Calculated properties

Crystal & Symmetry & Method & Result \\
\hline
C17H11Cl6NO4 & P-1, #2 & r2SCAN+rVV10 & nearest neighbours (C–H) 1.08 Å; nearest neighbours (C–O) 1.20 Å; nearest neighbours (C–C) 1.34 Å; nearest neighbours (C–N) 1.40 Å; nearest neighbours (C–Cl) 1.69 Å \\
monoclinic Ca2Nb2O7 & - & r²SCAN & elastic constant (C44) 41.1 GPa; elastic constant (C55) 66.3 GPa; elastic constant (C66) 91.4 GPa; elastic constant (C15) -0.1 GPa; elastic constant (C25) -1.4 GPa; elastic constant (C35) -0.2 GPa \\
Ba2MgRhO6 & Fm-3m, #225 & r²SCAN & nearest neighbours (Rh–O) 1.94 Å; nearest neighbours (Mg–O) 2.10 Å; nearest neighbours (Ba–O) 2.85 Å \\
BaPd2Sn3 & C2/m, #12 & r²SCAN & states at the Fermi level per eV per atom of its element (Ba 5d) 0.42; states at the Fermi level per eV per atom of its element (Pd 4d) 0.22; states at the Fermi level per eV per atom of its element (Sn 5s) 0.070; states at the Fermi level per eV per atom of its element (Sn 5p) 0.39 \\
V3PtC & Pm-3m, #221 & r²SCAN & states at the Fermi level per eV per atom of its element (V 3d) 0.78; states at the Fermi level per eV per atom of its element (Pt 5d) 0.30; states at the Fermi level per eV per atom of its element (C 2p) 0.044 \\
TlHgMn2Cl8 & P-1, #2 & r2SCAN+U+rVV10 & volume 25.3 Å³ per atom \\
Fe4Rh2Pd2Pt & C2/m, #12 & r²SCAN & electrons per atom (filled shells, Pt 5d) 9.1; band centre from the Fermi level (filled shells, Pt 5d) -3.61 eV \\
Ba4ScPu3O12 & Im-3m, #229 & r²SCAN & magnetisation 0.40 T; spin polarisation at Fermi level 100 % \\
LaVGe3 & P63/mmc, #194 & r²SCAN & electrons per atom (filled shells, La 5d) 2.2; band centre from the Fermi level (filled shells, La 5d) -3.42 eV; electrons per atom (filled shells, La 4f) 0.2; band centre from the Fermi level (filled shells, La 4f) -1.58 eV; electrons per atom (filled shells, V 3d) 4.0; band centre from the Fermi level (filled shells, V 3d) -1.60 eV \\
orthorhombic antiperovskite Sr3SiO & - & r2SCAN+rVV10 shifted to the HSE06 gap & refractive index at long wavelengths 3.33; electronic permittivity 11.1; refractive index at 589 nm 3.48; birefringence at long wavelengths 0.024; birefringence at 589 nm 0.065; onset of direct absorption at 1 per μm 0.75 eV \\
Sc2IrZn16 & R3m, #160 & r²SCAN & interband ε2 (3 eV) 18; interband ε2 (5 eV) 7.6 \\
CrPd6Au & P4/mmm & r²SCAN & volume 15.1 Å³ per atom \\